Simulation summary

Calculations on the (010) surface of Ta2Se3 [P2_1/m] (5.0 Å thin film) with r2SCAN yield a mean nearest-neighbour distance of 2.524 Å, a slab thickness d between the centres of the outermost atoms of 4.334 Å and a minimum distance between any two atoms of 2.470 Å. Calculations on In2Al3Ga3P6Sb2 [Cm] with PBEsol yield a formation energy from the elements of -0.25 eV per atom. Calculations on a neutral antimony-on-palladium antisite defect (site 4 of 5) in Pd12CuSb3 [P4/mmm] (supercell of 32 atoms) with r2SCAN+SOC yield a density of states within about 0.4 eV of the Fermi energy of 0.456 states/eV per atom. With r2SCAN, we obtain for the (100) surface of LaHfNbN3 [P21/m] (16.7 Å film) a workfunction of 3.00 eV. With HSE12s, we obtain for the (110) surface of PdAuSn [I4mm] (7.5 Å thin film) a density of states within about 0.2 eV of the Fermi energy of 0.344 states/eV per atom. With PET-OMAD-S (machine-learned potential), we obtain for a neutral silicon vacancy (site 1 of 5) in SiSn [Imm2] (30-atom host supercell, Sn-rich regime) a defect formation enthalpy ΔH_f of 1.74 eV. Calculations on Zr2Al2Si2C5 [R-3m] with PET-OMat-S (machine-learned potential) yield a shear modulus (VRH average) of 123.3 GPa, a Young's modulus E in the Hill approximation of 302.6 GPa, an elastic stiffness constant C11 of 359.7 GPa, an elastic stiffness constant C12 of 128.9 GPa, an elastic stiffness constant C13 of 104.6 GPa and an elastic stiffness constant C33 of 285.0 GPa. With HSE06, we obtain for the (001) surface of GeTe2 [C2/c] (20.1 Å film) (remark: doubtful: this k-mesh is coarse for a metal) an E_vac − E_VBM of 5.69 eV. Calculations on the (100) surface of VBiO3 [Pnma] (11.2 Å film) with r2SCAN yield a surface energy σ of 0.97 J/m2. With TM, we obtain for a (001) film of HfTaSi (about 7 Å thick (on the ordered crystal's own axes), with Zr for the outermost Hf) a density of states within about 0.2 eV of the Fermi energy of 0.711 states/eV per atom. With PBEsol, we obtain for erbium substituting for indium (11-fold site) in Ni2In3 [P-3m1] (1-in-18 replacement) a unit-cell parameter a of 4.359 Å, a unit cell dimension c of 5.335 Å, a doped-site bond distance d_avg, averaged over the 11 nearest neighbours of 2.942 Å and a change in average atomic volume of 1.355 %. Calculations on HgGa2Se2Te2 [C2] with HSE06 yield a unit-cell parameter a of 8.376 Å, a cell length b of 11.32 Å and a unit cell dimension c of 5.992 Å.